RuCuAl4 (space group #123) (+2.25% shear deformation between [100] and [001]) was studied in DFT (PBEsol), where its mean distance to the nearest neighbour equals 2.503 Å, its shortest distance from Ru to its first shell of neighbours equals 2.498 Å and its longest distance from Ru to its first shell of neighbours equals 2.698 Å. Within DFT (PBEsol), a two-dimensional structure of AgBiCl4 is found to have a mean distance to the nearest neighbour of 2.689 Å, a height between the outermost atoms of 3.219 Å, a lattice constant a of 3.970 Å, a lattice constant b of 7.038 Å and a mean distance from the Ag site to its 6 nearest neighbours of 2.768 Å. Sr3AsCl3 (space group #221) (in the Sr3PCl3 lattice) was studied in DFT (PBEsol), where its mean distance to the nearest neighbour equals 2.976 Å and its mean distance from the As site to its 6 nearest neighbours equals 2.976 Å. Within rev-vdW-DF2, SnZnS2 (space group #187) (in the PbZnS2 lattice) is found to have a mean distance to the nearest neighbour of 2.446 Å and a mean distance from the Sn site to its 3 nearest neighbours of 2.647 Å. Within DFT (PBE), Ca6SiGeO2 (space group #44) ([100] axis strained by +2.4%, remaining dimensions unchanged) is found to have a mean distance to the nearest neighbour of 2.532 Å, a shortest distance from Ge to its first shell of neighbours of 3.080 Å and a longest distance from Ge to its first shell of neighbours of 3.637 Å. Within DFT (PBEsol), germanium selenide (space group #225) (in the SnSe lattice) is found to have a mean distance to the nearest neighbour of 2.973 Å and a mean distance from the Ge site to its 6 nearest neighbours of 2.973 Å. Ti3CN2 (space group #11) (-3% biaxial strain in (001), no Poisson relaxation) was studied in DFT (PBE), where its mean distance to the nearest neighbour equals 2.084 Å, its shortest distance from Ti to its first shell of neighbours equals 2.078 Å and its longest distance from Ti to its first shell of neighbours equals 2.111 Å. A two-dimensional structure of platinum diselenide was studied in DFT (PBEsol), where its mean distance to the nearest neighbour equals 2.499 Å, its height between the outermost atoms equals 2.593 Å, its lattice constant a equals 3.700 Å and its mean distance from the Pt site to its 6 nearest neighbours equals 2.499 Å. Within r2SCAN meta-GGA, CaBaHf2O6 (space group Amm2) (on the lattice of CaPbHf2O6) is found to have a mean distance to the nearest neighbour of 2.145 Å and a mean distance from the Ba site to its 6 nearest neighbours of 2.750 Å. Within DFT (PBEsol), KCuH3 (space group #140) (uniaxial strain ε = +1.2% along [110]) (remark: doubtful: the cells may differ in a second way, such as a distortion that only some of them made, so their differences needn't come from the stated change) is found to have a mean distance to the nearest neighbour of 1.819 Å. Hg3SeTe2 (space group #164) (in the Cd3SeTe2 lattice) was studied in DFT (PBEsol), where its mean distance to the nearest neighbour equals 2.919 Å and its mean distance from the Hg site to its 6 nearest neighbours equals 2.945 Å. rock-salt CdTe (space group Fm-3m) was studied in DFT (PBEsol) (remark: doubtful), where its mean distance to the nearest neighbour equals 2.992 Å. NiRu (space group P4/mmm) (on the lattice of NiFe) was studied in DFT (PBEsol), where its mean distance to the nearest neighbour equals 2.468 Å and its mean distance from the Ru site to its 12 nearest neighbours equals 2.478 Å. Within DFT (PBEsol), corundum-type gallium oxide (+1.6% biaxial strain in (0001), no Poisson relaxation) is found to have a mean distance to the nearest neighbour of 1.955 Å, a shortest distance from O to its first shell of neighbours of 1.955 Å and a longest distance from O to its first shell of neighbours of 2.102 Å. PbAl2SnO6 (space group #164) (in the PbAl2TiO6 lattice) was studied in DFT (PBE), where its mean distance to the nearest neighbour equals 1.912 Å and its mean distance from the Sn site to its 8 nearest neighbours equals 2.195 Å. Within r2SCAN meta-GGA, TaNb2P3 (space group Fdd2) (+1.5% shear strain between [010] and [001]) is found to have a mean distance to the nearest neighbour of 2.525 Å, a shortest distance from P to its first shell of neighbours of 2.524 Å and a longest distance from P to its first shell of neighbours of 2.546 Å.